Task: estimate the DFT (r2SCAN) result for a-SiO2–La2O3 (89.5 mol% SiO2, 10.5 mol% La2O3) (remark: a learned potential made the glass).
Answer: static dielectric constant 6.96

Task: estimate the r2SCAN+rVV10 result for a-Ge14Sb22Te64 (at.%) (remark: a learned potential made the glass).
Answer: density 5.731 g/cm³, Young's modulus 21.3 GPa, mean coordination 2.71, mean bond length 2.823 Å and formation energy 0.0239 eV/atom

Q: What does r2SCAN with HSE06's shift give for a-Ge23Te40Se37 (at.%) (remark: a learned potential made the glass)?
A: The refractive index at 1550 nm is 3.211.

Task: estimate the r2SCAN with HSE06's shift result for a-Ge28Se53S19 (at.%) (remark: a learned potential made the glass).
Answer: refractive index at 1550 nm 2.325

Task: estimate the r2SCAN+rVV10 result for a-Si0.52Ba0.35Zr0.13O1.33N0.22 (remark: a learned potential made the glass).
Answer: density 4.164 g/cm³, Young's modulus 63.6 GPa, mean coordination of the cations 5.54, mean bond length 2.288 Å and formation energy -2.94 eV/atom

Task: estimate the r2SCAN+rVV10 result for a-SiO2–SrO–Al2O3–ZrO2 (31.6 mol% SiO2, 29.4 mol% SrO, 13 mol% Al2O3, 26 mol% ZrO2) (remark: a learned potential made the glass).
Answer: density 3.795 g/cm³, Young's modulus 81.5 GPa, mean coordination of the cations 5.35, mean bond length 2.128 Å and formation energy -3.31 eV/atom

Task: estimate the r2SCAN with HSE06's shift result for a-Si45Se55 (at.%) (remark: a learned potential made the glass).
Answer: refractive index at 1550 nm 2.320

Q: What does r2SCAN+rVV10 give for a-La2O3-Al2O3 (molar ratio 81:19) (remark: a learned potential made the glass)?
A: The density is 5.822 g/cm³, the Young's modulus is 88.8 GPa, the mean coordination of the cations is 6.09, the mean bond length is 2.380 Å and the formation energy is -3.60 eV/atom.